Within GGA-PBEsol, Al substituting for Si at the coincidence interface of B20 CoSi(001) with Ti-terminated TiN(111) (one solute per 1.15 nm² of interface, lattice-matched at 6:15 surface cells with a 0° twist, mismatch strain of 1.5% and -2.4% taken up by TiN) (remark: not checked against measurements; an idealized interface, with no sites tried inside the TiN; the interface was relaxed in a higher electronic state) is found to have a segregation energy from a substitutional site in bulk CoSi (negative if bound) (most stable site) of -0.17 eV.